Compound, Space group, System, Method, Density of states within about 0.4 eV of the Fermi level [states/eV per atom]
Ca2MgPd4Sb3, P-4m2, "Sr dopant on a Ca site (Sr_{Ca}), 1 in 8", SG4, 0.471